First-principles data

With PBEsol, we obtain for FePt4Pd4 [No. 139] a ΔEf of -0.1 eV atom⁻¹. Calculations on ZrTa2SiC4 [R3m] with PET-OMat-S (machine-learned potential) yield a ΔEf of -0.3 eV atom⁻¹. With HSE06, we obtain for AuSi4As2 [No. 12] a ΔEf of 0.2 eV atom⁻¹. Calculations on Co2PdNi3 [No. 10] with RPA@PBEsol (remark: doubtful: it includes the strain energy of another functional's geometry) yield a ΔEf of 0.0 eV atom⁻¹. Calculations on NaAlSiSe4 [No. 82] with optB88-vdW yield a ΔEf of -0.8 eV atom⁻¹. Calculations on C16H10HgN4O2 [No. 2] with r²SCAN+D3(BJ) yield a ΔEf of -0.1 eV atom⁻¹. With PBEsol, we obtain for Li2AgIn [No. 216] a ΔEf of -0.3 eV atom⁻¹. With PET-OMat-S (machine-learned potential), we obtain for MoZn12 [No. 204] a ΔEf of 0.1 eV atom⁻¹. Calculations on FeOI [No. 13] with rVV10 yield a ΔEf of -1.0 eV atom⁻¹. Calculations on Rb2PbHfSe4 [No. 10] with SCAN+rVV10 yield a ΔEf of -1.3 eV atom⁻¹. Calculations on Rb2CaPbBr6 [Fm-3m] with vdW-DF-cx (remark: doubtful: it includes the strain energy of another functional's geometry) yield a ΔEf of -1.9 eV atom⁻¹. With HSE06, we obtain for Li3NbS2Se2 [No. 35] a ΔEf of -1.2 eV atom⁻¹. With SCAN, we obtain for ScCsMo2O8 [No. 164] (remark: doubtful: it includes the strain energy of another functional's geometry) a ΔEf of -2.6 eV atom⁻¹. With PBEsol, we obtain for Ba2BiSbO6 [No. 8] a ΔEf of -2.1 eV atom⁻¹. Calculations on MnFe5Ni2 [Pmmm] with MACE-MPA-0 (machine-learned potential) yield a ΔEf of 0.0 eV atom⁻¹. With r²SCAN+rVV10, we obtain for TiCu3 [No. 221] a ΔEf of 0.1 eV atom⁻¹. With PET-OMat-S (machine-learned potential), we obtain for Pt3Ni4 [R3] a ΔEf of -0.1 eV atom⁻¹. Calculations on SnSSe [No. 26] with MACE-MPA-0+D3(BJ) (machine-learned potential) yield a ΔEf of -0.5 eV atom⁻¹. Calculations on IrCoPbO6 [No. 163] with PBEsol yield a ΔEf of -1.0 eV atom⁻¹. With rev-vdW-DF2, we obtain for C10H10AuN2S8 [No. 2] a ΔEf of 0.0 eV atom⁻¹. With rMS-RPBEl, we obtain for V2Ir [No. 139] a ΔEf of -0.4 eV atom⁻¹. With PBEsol, we obtain for UPSe [No. 129] a ΔEf of -0.9 eV atom⁻¹. With RPA@PBEsol, we obtain for MnCoAl2 [No. 123] (remark: doubtful: it includes the strain energy of another functional's geometry) a ΔEf of -0.3 eV atom⁻¹. Calculations on Sc4RhCo2Hg [No. 166] with r²SCAN+rVV10 (remark: doubtful: it includes the strain energy of another functional's geometry) yield a ΔEf of -0.5 eV atom⁻¹. With r2SCAN, we obtain for Cd5Sn3 [P4/mmm] a ΔEf of 0.1 eV atom⁻¹. With PET-OMAD-S (machine-learned potential), we obtain for SrScAgTe3 [Cmcm] a ΔEf of -1.1 eV atom⁻¹. With HSE06, we obtain for CsSbTe2 [No. 160] a ΔEf of -0.6 eV atom⁻¹. With PBEsol, we obtain for MgTl2Se4 [P-42m] a ΔEf of -0.4 eV atom⁻¹. With mBEEF, we obtain for Mg3HgSe4 [No. 25] a ΔEf of -1.1 eV atom⁻¹. Calculations on Zr8Au2GaPd [No. 89] with PET-OMat-S (machine-learned potential) yield a ΔEf of -0.4 eV atom⁻¹. Calculations on Ga7P2Bi4Sb [No. 160] with PET-OMAD-S (machine-learned potential) yield a ΔEf of 0.0 eV atom⁻¹. With r2SCAN, we obtain for VCr7 [No. 123] (remark: doubtful: a missing or small moment may come from starting with too little spin, or none) a ΔEf of 0.2 eV atom⁻¹.